DFT results

Within OFR2, GaCdZr4 in #97 (uniaxial ε_[110] = +2%, ε⊥ = 0) is found to have a density of states within about 0.2 eV of the Fermi energy of 1.149 states/eV per atom.
Within B3PW91, Pb2GeSiO8 in #12 (using the Sn2GeSiO8 cell parameters) (remark: doubtful: a control may not isolate what it is meant to, or may not be quite as described) is found to have a computed direct band gap of 2.903 eV.
Within r2SCAN, LuCuSnS3 in P21/m (remark: without LO-TO splitting) is found to have a maximum zone-center phonon frequency (no LO-TO splitting) of 307 cm⁻¹.
Within HSE06, V4NiGaC2 in P-6m2 (remark: without LO-TO splitting) is found to have a maximum zone-center phonon frequency (no LO-TO splitting) of 713 cm⁻¹.
Within r2SCAN, Ta2W5 in R-3m is found to have a volume of 16 A^3/atom.
InRu2Al3 in P4/mmm was studied in r2SCAN+rVV10, where its volume equals 15 A^3/atom.
Within PBEsol, Ga4B3As7 in #160 is found to have a B0 of 87 GPa.
Within GLLB-SC, ZnBeS2 in #31 is found to have an electron effective mass of 0.41 m_0.
InPd5 in #155 was studied in PET-MAD-S 1.6 (machine-learned potential), where its C44 equals 30.27 GPa, its Hill-averaged Poisson ratio equals 0.379, its polycrystalline longitudinal sound velocity equals 4.228 km s⁻¹, its transverse sound velocity vt of the polycrystalline aggregate equals 1.864 km s⁻¹ and its Debye temperature derived from elastic moduli equals 250.4 K.
Within GAM, Cd2HgSe3 in Cc is found to have a computed band gap Eg of 0.0 eV.
Na2SiTeO6 in R3 was studied in RPA@r2SCAN, where its enthalpy of formation equals -2.0 eV/atom.
calcium hexafluoroplumbate(IV) in #148 was studied in PBEsol, where its volume equals 13 A^3/atom.